Calculated properties

compound  symmetry  system  method  result  expt.
orthorhombic intermetallic GdAu  Immm, #71  -  r2SCAN meta-GGA  theoretical density 12.05 g/cc; decomposition energy ΔE_d (compound minus competing phases) 54 meV per atom; energy of cohesion 4.55 eV/atom  -
monoclinic CrCO3  P21/m, #11  -  r²SCAN+U  theoretical density 3.47 g/cc; decomposition energy ΔE_d (compound minus competing phases) 179 meV per atom  -
tetragonal WOCl3  P42nm, #102  -  DFT (PBE)  theoretical density 3.65 g/cc; decomposition energy ΔE_d (compound minus competing phases) -13 meV per atom; energy of cohesion 4.45 eV/atom  -
CuCdSCl  P2/m  -  r²SCAN+rVV10  theoretical density 4.83 g/cc; energy of cohesion 3.19 eV/atom  -
monoclinic cesium iron phosphide Cs5Fe2P4  C2, #5  -  r2SCAN meta-GGA  theoretical density 3.91 g/cc; energy of cohesion 2.80 eV/atom  -
tetragonal sodium strontium ruthenium oxide NaSrRu8O16  P4/m, #83  -  r2SCAN meta-GGA  theoretical density 7.02 g/cc; decomposition energy ΔE_d (compound minus competing phases) 40 meV per atom; energy of cohesion 5.12 eV/atom; D(E_F) 0.30 per eV per atom  -
trigonal manganese iron silicide MnFe3Si2  P-3m1, #164  -  r2SCAN meta-GGA  theoretical density 6.55 g/cc; decomposition energy ΔE_d (compound minus competing phases) 78 meV per atom; energy of cohesion 4.64 eV/atom; D(E_F) 0.50 per eV per atom  -
Nb6Ni16Si7  Fm-3m  -  r2SCAN meta-GGA  theoretical density 8.07 g/cc; decomposition energy ΔE_d (compound minus competing phases) -61 meV per atom; energy of cohesion 5.64 eV/atom; D(E_F) 0.63 per eV per atom  -
cubic bismuth oxide Bi2O3  I-43d, #220  spin-restricted  r2SCAN meta-GGA  theoretical density 7.07 g/cc; energy of cohesion 3.74 eV/atom  Bi2O3 (P21/c): cohesive energy = 3.61 eV per atom (heats of formation); Bi2O3 (α (bismite), P21/c): density = 9.371 g/cm³ (298 K, X-ray density)
monoclinic rubidium sodium iron oxide RbNaFe2O4  Pc, #7  -  r2SCAN meta-GGA  theoretical density 3.84 g/cc; decomposition energy ΔE_d (compound minus competing phases) 42 meV per atom; energy of cohesion 4.56 eV/atom  -
tetragonal intermetallic Mn4FeIr  P4/nmm, #129  -  r2SCAN meta-GGA  theoretical density 9.47 g/cc; decomposition energy ΔE_d (compound minus competing phases) 54 meV per atom; energy of cohesion 4.31 eV/atom; D(E_F) 0.54 per eV per atom  -
orthorhombic lanthanum actinium nickel oxide LaAcNiO4  Cmc21, #36  -  r2SCAN meta-GGA  theoretical density 7.80 g/cc; decomposition energy ΔE_d (compound minus competing phases) 325 meV per atom; energy of cohesion 5.98 eV/atom  -
hexagonal titanium iron nitride Ti2FeN  P63/mmc, #194  -  r2SCAN meta-GGA  theoretical density 5.71 g/cc; decomposition energy ΔE_d (compound minus competing phases) 206 meV per atom; energy of cohesion 5.63 eV/atom; D(E_F) 0.44 per eV per atom  -
Pt2ZrIn  Fm-3m  -  DFT (PBE)  theoretical density 13.42 g/cc; energy of cohesion 5.70 eV/atom; D(E_F) 0.57 per eV per atom  -
tetragonal silver tantalum oxide AgTaO3  I4/mcm, #140  -  r2SCAN meta-GGA  theoretical density 9.21 g/cc; decomposition energy ΔE_d (compound minus competing phases) 3 meV per atom; energy of cohesion 6.10 eV/atom  AgTaO3 (perovskite type): density = 9.244 g/cm³ (X-ray cell volume)
LiInI4  C2  -  DFT (PBE)  theoretical density 2.52 g/cc; decomposition energy ΔE_d (compound minus competing phases) 7 meV per atom; energy of cohesion 2.30 eV/atom  -
tetragonal tantalum ruthenium boride Ta2RuB2  P4/mnc, #128  -  DFT (PBE)  theoretical density 13.51 g/cc; decomposition energy ΔE_d (compound minus competing phases) 30 meV per atom; energy of cohesion 7.78 eV/atom; D(E_F) 0.49 per eV per atom  -
HfNbSi4  Amm2  -  r2SCAN meta-GGA  theoretical density 6.83 g/cc; decomposition energy ΔE_d (compound minus competing phases) 90 meV per atom; energy of cohesion 5.71 eV/atom; D(E_F) 0.40 per eV per atom  -
tetragonal UOTe  P4/nmm, #129  -  r2SCAN meta-GGA  theoretical density 10.19 g/cc; energy of cohesion 5.93 eV/atom  density = 10.55 g/cm³ (tetragonal)
rhombohedral nickel manganese chloride NiMnCl6  R-3, #148  -  r2SCAN meta-GGA  theoretical density 3.34 g/cc; decomposition energy ΔE_d (compound minus competing phases) 88 meV per atom; energy of cohesion 2.96 eV/atom  -
trigonal Tb2CF2  P-3m1, #164  -  r2SCAN meta-GGA  theoretical density 8.19 g/cc; decomposition energy ΔE_d (compound minus competing phases) -93 meV per atom  -
KScS2  R-3m  -  r2SCAN meta-GGA  theoretical density 2.67 g/cc; decomposition energy ΔE_d (compound minus competing phases) -87 meV per atom; energy of cohesion 4.73 eV/atom  -
monoclinic TlRu(SO4)2  C2/m, #12  -  r2SCAN meta-GGA  theoretical density 4.79 g/cc; decomposition energy ΔE_d (compound minus competing phases) 8 meV per atom; energy of cohesion 4.38 eV/atom  -
trigonal bismuth platinum selenide Bi4Pt3Se3  P31m, #157  -  r²SCAN+rVV10  theoretical density 10.00 g/cc; decomposition energy ΔE_d (compound minus competing phases) 204 meV per atom; energy of cohesion 3.84 eV/atom; D(E_F) 0.20 per eV per atom  -